Simulation summary

scalar-relativistic MP2 gives an isolated neutral Lu–Lu atom pair (lowest-lying state found, classical elastic scattering, repulsive part of the interaction, vs. relative kinetic energy) (remark: not checked against measurements; far from CCSD(T), as second order isn't enough) a momentum-transfer cross section (at 100 eV) of 4.97 Å².